{"compound": "Ca2MgPt4Al3", "space_group": "P-4m2, no. 115", "method": "HISS", "density of states within about 0.4 eV of the Fermi level [states/eV per atom]": 0.310}
{"compound": "FeCo3Ga4", "space_group": "P4/mmm, no. 123", "method": "r2SCAN+rVV10", "density of states within about 0.4 eV of the Fermi level [states/eV per atom]": 0.515, "spin polarisation near the Fermi level [%]": -3.04, "largest spin moment on one atom [μB]": 2.675}